Calculated properties

The reaction Sn (second layer) + Si (top layer) → Sn (top layer) + Si (second layer) (direct exchange between the top two layers; the two bonded atoms swap places directly, with no adatom or vacancy to help) on clean Si(001)-2x1 with its in-plane lattice constant changed by +1.5% (surface cell area 2.44 nm²) was studied in HSE06-D3(BJ)//r2SCAN+rVV10 (remark: not checked against measurements; a bare dimer is flat rather than buckled in some state; on this stretched face a flat dimer may be lower), where its activation barrier equals 1.34 eV and its reverse barrier (from an intermediate) equals 1.71 eV.

Within PBEsol, a Ru cluster of 4 atoms on the Si(111) surface, each top Si site bearing a single CH3 (lowest-lying isomer found, unreacted with the support) (remark: the same calculation in r2SCAN+rVV10 missed its lab check; may include a change of the surface itself; an atom lies within the surface; includes the cost of raising sunken adatoms to the surface; rests on an intact structure that is metastable against reacting with the surface) is found to have an energy to detach one atom as an isolated adatom of -0.58 eV.

Within RPBE//rev-vdW-DF2, Co(CH3N(CH2)CH2CH2N(CH3)CH3) adsorbed on Si-terminated CoSi2(111) (remark: the same calculation in rev-vdW-DF2 missed its lab check) is found to have a formation energy (against Co(s), CH4(g), NH3(g) and H2(g)) of 7.06 eV.

Within rev-vdW-DF2, HCOOH* → HCO* + OH* on Ru(10-11) (remark: not checked against measurements) is found to have a reaction energy (each species adsorbed separately) of -1.13 eV.